crystal	symmetry	case	method	unit-cell edge length a [angstrom]	b lattice parameter [angstrom]	c lattice constant [angstrom]	calculated density [g/cm3]	average distance from each atom to its closest neighbor [angstrom]	shortest Sn–X distance (X in the first shell) [angstrom]
monoclinic Sn2Cu5Ag	No. 6	+1% (100) biaxial strain	DFT (PBEsol)	7.254	4.346	7.553	9.336	2.622	2.664